DFT (r2SCAN) gives a Ga atom (bonded to 5 O; to 4 O without the defect; 3.62 Å from the defect) at an O vacancy holding one H (charge +1; as H on metal; the missing O was bonded to 3 Ga; nearest metals Ga at 1.7 Å, Ga at 1.8 Å, Ga at 2.6 Å, Ga at 3.3 Å and Ga at 3.4 Å) in a-GaZnO (Ga:Zn = 5:1) (remark: such values missed their lab check; a learned potential made the glass; includes a lasting rearrangement of the glass) a gallium-71 quadrupolar coupling C_Q of -20.7 MHz and an asymmetry parameter of the nuclear quadrupole interaction of 0.82.